Simulation summary

## ordered AlP₀.₅As₀.₅ in P3m1, +3% axial strain in the [0001] direction
DFT-r2SCAN results
theoretical band gap: 1.92 eV

## Cu₂Ag in P4/nmm
DFT-HSE06 results
theoretical band gap: 0.00 eV

## Zn₆ZrO₈ in Fm3̄m
PBEsol+U+D3(BJ)-ATM results
theoretical band gap: 1.72 eV

## RbC₂N₂Br in C2/m
GW (G0W0 from HSE06) results
theoretical band gap: 8.58 eV